Calculated properties

[r2SCAN meta-GGA] Al8Mn4Yb [#139], (1 0 1)-oriented surface, YbMn2Al2 termination above Al: work function φ = 3.9 eV
[r2SCAN meta-GGA] Mn3WSc2 [#12], (2 0 -1)-oriented surface, half a plane of W termination above Sc: work function φ = 3.0 eV